DFT results

At the optB88-vdW level, WSTe (space group R3m, #160) ((0001) in-plane biaxial strain of -1.5%) shows an energy relative to the unstrained cell of 6.574 meV/atom and a mean in-plane stress, positive in tension of -3.211 GPa.

At the MEAM (force field) level, AlPt$_3$ (space group Pm$\bar{3}$m, #221) (-2.25% strain along [111], no Poisson relaxation) shows an energy relative to the unstrained cell of 9.851 meV/atom and a uniaxial stress, positive in tension of -10.07 GPa.

At the SevenNet-l3i5+D3(BJ) (machine-learned potential) level, In$_5$PAs$_4$ (space group I$\bar{4}$m2, #119) (+2.4% biaxial (001) strain at constant perpendicular cell length) shows an energy relative to the unstrained cell of 11.47 meV/atom and a mean in-plane stress, positive in tension of 2.595 GPa.

At the PBEsol level, HgCd$_3$Sb$_4$As$_4$ (space group R3m, #160) ((0001) in-plane biaxial strain of +3%) (remark: doubtful) shows an energy relative to the unstrained cell of 10.71 meV/atom.